Calculated properties

crystal & symmetry & system & method & remark & result \\
\hline
clean Si(001)-(2×1) with one P atom in the nearest equivalent top-layer site not bonded to the reaction site & - & reaction AsH3(g) → AsH2* + H* (dissociative adsorption) at the two atoms of one dimer (bare Si and bare Si), 2.36 nm² supercell & r²SCAN+rVV10 & - & change in the transition-state energy on including ZPE, versus separated reactants -0.01 eV; zero-point energy correction to the reaction energy from the separated reactants to the product 0.07 eV \\
TaN(111)/Cu(111) contact (Ta-terminated rock-salt TaN, fcc Cu) & - & written bottom/top, 9:13 surface unit cells matched, mismatch strain up to 1.2%, each crystal twisted by 14° from the previous one (close-packed rows) & r²SCAN & this method missed its lab check; an idealized interface & work of adhesion between TaN (bottom) and Cu (top) 3.99 J m-2 \\
bare Ru(0001) & - & reaction HfCp(NMe2)3 → Hf(C5H5)(NMe2)2* + NMe2* (HfCp(NMe2)3 = (cyclopentadienyl)tris(dimethylamido)hafnium) at a full inhibitor layer of trimethylamine (bound by NMe3 → C3H8N* + ½ H2; 3.2 per nm²), 1.57 nm² cell, gas at 10 Pa & transition-state theory on r²SCAN+rVV10 & not checked against measurements; a product has no bond to the surface, and might desorb; from a constrained structure, not a true saddle; other bonds change too; the inhibitors move aside, over an unknown barrier; the product can fall back, so it assumes a further step that takes 1 s; with estimated vibrations & log₁₀ of the net reaction rate per surface site (s⁻¹) at 150 °C, side reactions ignored -28.5; log₁₀ of the net reaction rate per surface site (s⁻¹) at 250 °C, side reactions ignored -26.8; log₁₀ of the net reaction rate per surface site (s⁻¹) at 350 °C, side reactions ignored -25.7 \\
rutile SnO2 & P42/mnm & N on O's site next to Zn on Sn's site, charge +3, atom: Zn with 4 O at 1.85 to 2.13 Å, part of the defect & PBEsol ΔSCF on r²SCAN geometries & such values missed their lab check, which had only other elements & ΔE_B(Zn 2p) relative to Zn_Sn (q = -2) 2.47 eV \\
gas-phase dissociation ZnEt(iPr) → Zn(iPr) + C2H5 & - & - & ωB97M-V//ωB97X-D3(BJ) & not checked against measurements & 0 K bond dissociation energy 2.74 eV \\
monoclinic HfO$_{2}$ & - & Tc substituting for Hf, μ$_{tot}$(q = +3) = 0 μB, μ$_{tot}$(q = +2) = 1 μB & HISS & the host also self-traps holes; such barriers missed their lab check, and real ones can be far lower & classical barrier for hole capture at charge state +2 (configuration-coordinate diagram) 0.05 eV; nonradiative hole capture barrier in the Marcus approximation, charge state +2 before capture 0.06 eV \\
fluorinated (111) surface of cubic bixbyite In₂O₃, 3.4 F atoms/nm² & - & ligand transfer F* + Sn(acac)2 → acac* + SnF(acac), which hands acac to a top In atom (originally bonded to 3 O and 3 F), 1.78 nm² supercell & HSE06-D3(BJ)//r²SCAN+rVV10 & not checked against measurements; the product has a lower form & reaction energy from the separated reactants to the separated products -0.20 eV; ΔE_des of the gaseous product 1.92 eV \\
titanium monosilicide & Pnma & B bound to the Si vacancy & PBEsol on rescaled r²SCAN geometries & not checked against measurements & log₁₀(N_vac/N_host) for a trapped B fraction of 0.5 at T = 100 °C -50.2; log₁₀(N_vac/N_host) for a trapped B fraction of 0.5 at T = 400 °C -28.1; log₁₀(N_vac/N_host) for a trapped B fraction of 0.5 at T = 800 °C -17.9 \\
otherwise H-passivated Si(001)-(2 × 1) surface & - & reaction Ga(C2H5)2* → GaH(C2H5)* + C2H4(g) (β-hydride elimination; the group's β H atom goes to the Ga atom that bore the alkyl) at the two atoms of one dimer (Si-Ga(C2H5)2 and Si-H), cell area 2.36 nm² & r²SCAN+rVV10 & its k-points omit Γ, so the gap may be too wide & E_HOMO (slab, vs. vacuum, before reaction) -5.20 eV; slab LUMO energy relative to vacuum before the reaction step -3.23 eV; highest occupied orbital energy E_HOMO of the reacted slab (vacuum level at zero, any gaseous product desorbed) -5.30 eV; energy of the slab's lowest unoccupied state relative to the vacuum level after reaction and removal of any gas-phase product -3.33 eV \\
the gas-phase reaction Ir(Me-amd)3 + H2O → Ir(OH)(Me-amd)2 + HMe-amd & - & Me-amd: N,N'-dimethylacetamidinato & PBE0-D3(BJ) & - & magnitude of the imaginary vibrational frequency at the first-order saddle point 158 cm^-1; breaking O-H bond length in the transition state 1.000 Å; breaking Ir-N bond length in the transition state 2.802 Å; TS N-H bond distance (bond being made) 1.671 Å; TS Ir-O bond distance (bond being made) 2.859 Å \\
trisilylamine adsorbed on bare Ta(110) & - & coverage 0.81 per nm², reacted: split into Si3NH3 (on Ta) and 6 × H (on Ta), 6 Si-H bonds opened & r²SCAN+rVV10 & - & summed Bader charge over the original adsorbate atoms -5.19 e; work function shift upon adsorption -0.46 eV \\
cobalt aluminide & Pm-3m & C bound to the Co vacancy, C coordination: 1 Co + 4 Al, vacancy E_f included, reference states: C (diamond) and pure Co & RPBE on rescaled r²SCAN geometries & not checked against measurements; run without spin, though r2SCAN would give the crystal moments & E_sol (no ZPE) 3.98 eV \\